DFT results

Au2AgInSb (11-20) in #156 (4.3 Å thick film) was studied in MS-PBEl (remark: doubtful: it includes the strain energy of another functional's geometry), where its surface energy per unit area equals 0.52 J/m^2.

Ge_O in CaO (doped with 3.7% germanium) was studied in HSE06, where its calculated largest energy gap near the Fermi level equals 1.688 eV, its calculated energy of the lowest unoccupied state relative to the highest occupied state equals 0.714 eV, its total spin moment per cell equals 2 Bohr magnetons and its largest atomic spin magnetic moment equals 0.726 Bohr magnetons. When undoped CaO (Fm-3m) is measured, the band gap is 6.9 eV (direct, from optical data).

Within MACE-MPA-0 (machine-learned potential), SrCrNiP2 in I-4m2 (remark: without LO-TO splitting) is found to have a top zone-centre optical mode of 298 1/cm.

anticotunnite Li2O (0 1 0) (9.3 Å thick film) was studied in PBEsol+D3, where its ionization potential equals 3.88 eV.

EuAu2Ge2 (1 0 0) in #139 (8.8 Å thick film) was studied in r2SCAN, where its WF equals 4.24 eV.

Within HSE06, MgRh2Bi4 (10-11) in #166 (11.6 Å thick film) (remark: doubtful) is found to have a mean density of states in a window of roughly ±0.2 eV centred on EF of 0.503 states/eV per atom.

As_Se (next to 3 Cd and 1 Mg) in ordered Mg0.125Cd0.75Zn0.125Se in #119 (1 of 16 replaced) was studied in mBEEF (remark: doubtful: it includes the strain energy of another functional's geometry), where its substitutional energy equals 2.27 eV.

Within MACE-MPA-0 (machine-learned potential), NiCu3Ag3Zn in #38 is found to have a bulk modulus B0 of 104 GPa.

Au_V^0 in V6AuSi in #200 (32-atom simulation cell) was studied in r2SCAN (remark: doubtful), where its mean density of states in a window of roughly ±0.4 eV centred on EF equals 1.009 states/eV per atom, its DOS spin polarization near EF equals -2.08 %, its total spin moment per cell equals 6.149 Bohr magnetons and its largest atomic spin magnetic moment equals 0.803 Bohr magnetons.

Within PBEsol, a (100) film of ZrPd2Cu (about 8 Å thick ({110} on the underlying tetragonal axes), with Ag for the outermost Cu) is found to have a mean density of states in a window of roughly ±0.2 eV centred on EF of 0.861 states/eV per atom.

V_Au^0 in La2Ni3AuAs4 in #115 (40-atom simulation cell) was studied in PBEsol+DMFT, where its maximum PM-phase persistent d-shell moment equals 0.108 Bohr magnetons and its highest instantaneous on-site magnetic moment of the d electrons equals 1.000 Bohr magnetons.

V_Ti^0 (next to 3 C and 3 N) in Ti8C4N3O in #166 (32-atom simulation cell) was studied in OFR2, where its mean density of states in a window of roughly ±0.4 eV centred on EF equals 0.289 states/eV per atom.